DFT results

[a collision-limit estimate on ωB97M(2)//PBE0-D3(BJ)] the gas-phase reaction PtCl2(cod) → PtCl2 + cod, cod: 1,5-cyclooctadiene (remark: not checked against measurements; spin-orbit coupling is treated only roughly): upper limit of log10 k∞ (k∞ in s⁻¹) at 200 °C = -18.2, upper limit of log10 k∞ (k∞ in s⁻¹) at 300 °C = -11.7, upper limit of log10 k∞ (k∞ in s⁻¹) at 400 °C = -7.1